Calculated properties

Task: estimate the r2SCAN meta-GGA result for a two-dimensional structure of Nb₂S₃Te (+0.8% uniaxial strain along the shortest lattice vector).
Answer: resulting in-plane strain in the transverse direction -0.227 %